{"compound": "NiAl", "space_group": "No. 221", "system": "freestanding 1.73-nm-thick (111)-oriented thin film, 21 atomic layers thick, Al-terminated top and bottom, current in the [10-1] direction at 300 K", "method": "RPBE on rescaled r²SCAN geometries", "remark": "not checked against measurements", "ballistic conductance normalised to width [G₀/nm]": 16.3, "ballistic Landauer conductance per cross-sectional area G/A [×10¹⁵ S/m²]": 0.715, "ballistic conductance per area normalized to the bulk value": 0.717, "conductivity ratio σ/σ_bulk assuming equal, constant relaxation times": 0.592}
{"compound": "Rh", "space_group": "No. 225", "system": "freestanding 0.94-nm-thick (110)-oriented thin film, d = 7 ML, current parallel to [1-10], T = 300 K", "method": "PBEsol + non-self-consistent spin-orbit coupling on rescaled r²SCAN geometries", "remark": "not checked against measurements; functionals differ widely on its moments", "ballistic conductance normalised to width [G₀/nm]": 20.5, "ballistic Landauer conductance per cross-sectional area G/A [×10¹⁵ S/m²]": 1.70, "ballistic conductance per area normalized to the bulk value": 0.744, "conductivity ratio σ/σ_bulk assuming equal, constant relaxation times": 0.520}
{"compound": "MoSi2", "space_group": "No. 139", "system": "freestanding 1.17-nm-thick (001)-oriented thin film, 9-atomic-layer slab, both surfaces Si-terminated, unrelaxed spacing of 1.29 Å to the subsurface Mo layer, ordered F adlayer (9.7 atoms/nm²) on the top surface, T = 300 K, transport along [010]", "method": "PBEsol on rescaled r²SCAN geometries", "remark": "not checked against measurements", "ballistic conductance normalised to width [G₀/nm]": 5.67, "ballistic Landauer conductance per cross-sectional area G/A [×10¹⁵ S/m²]": 0.375, "ballistic conductance per area normalized to the bulk value": 3.19, "conductivity ratio σ/σ_bulk assuming equal, constant relaxation times": 2.26, "ballistic conductance relative to the clean film along the same crystal direction": 1.48}
{"compound": "CoSi2", "space_group": "No. 225", "system": "freestanding 0.75-nm-thick (110)-oriented thin film, 4 layers of atoms, upper face decorated with ordered chlorine adatoms (5 nm⁻²), J ∥ [001], T = 300 K", "method": "RPBE on rescaled r²SCAN geometries", "remark": "not checked against measurements", "ballistic conductance per width G/W at -0.2 eV relative to the Fermi level [G₀/nm]": 4.03, "ballistic conductance per width G/W at -0.1 eV relative to the Fermi level [G₀/nm]": 3.96, "ballistic conductance per width G/W at +0.1 eV relative to the Fermi level [G₀/nm]": 3.19, "ballistic conductance per width G/W at +0.2 eV relative to the Fermi level [G₀/nm]": 3.34}